Simulation summary

Li2O (Pnma, #62) (-0.8% [100] uniaxial strain) was studied in rigid-ion Morse (force field), where its strain energy E_s equals 0.228 meV per atom and its applied uniaxial stress (σ > 0 for tension) equals -1.169 GPa.
Ta4FeCo (I422, #97) was studied in DFT (r2SCAN), where its average volume per atom equals 15.4 Å³/atom.
Within DFT (r2SCAN), rhombohedral Al4C3 (-3% equibiaxial strain in (10-10)) is found to have a strain energy E_s of 26.06 meV per atom and an average in-plane stress (σ_xx + σ_yy)/2 (tensile > 0) of -12.69 GPa.
Within DFT-PBEsol, NaZnP (P-6m2) (remark: doubtful) is found to have a static dielectric constant κ of 14.9.
AuCu5Sn2 (Amm2) was studied in vdW-DF-cx (remark: doubtful), where its density of states within about 0.2 eV of the Fermi energy equals 0.268 states/eV per atom.
Within DD-RSH-CAM, CsGaF4 (P4/mmm, #123) is found to have a calculated direct band gap of 12.04 eV.
Within hybrid DFT (HSE06), HfTa2N (P4/nmm) (remark: without LO-TO splitting) is found to have a top zone-centre optical mode of 577 cm^-1.
MgFe2SiP (I4mm, #107) was studied in DFT-PBEsol, where its elastic tensor component C33 equals 262.9 GPa, its elastic tensor component C44 equals 40.66 GPa, its Poisson's ratio (Voigt–Reuss–Hill average) equals 0.323, its polycrystalline longitudinal sound velocity equals 7.029 km/s, its polycrystalline shear wave velocity equals 3.594 km/s and its Debye temperature from elastic constants equals 508.7 K.